DFT results

[HISS] oxygen vacancy near the Al2SiO5/GaN(0001) interface, 5.0 Å into amorphous Al2SiO5 from interface 1 (Ga face, (0001), of GaN against Al2SiO5), site bonded to 2 Al + 1 Si (remark: one site in one model; shallow levels aren't counted; a lower structure may be missing): thermodynamically stable charge state for EF at the GaN valence band maximum = 2 e, most stable defect charge when the Fermi energy is at the bottom of the GaN conduction band = 0.00 e